First-principles data

Task: estimate the DFT (LDA) result for TiV2Nb2Cr2 (C2/m) (remark: doubtful: it includes the strain energy of another functional's geometry).
Answer: energy of mixing from Ti3Nb2Cr2 and V3Nb2Cr2 in the C2/m structure -5.932 meV/atom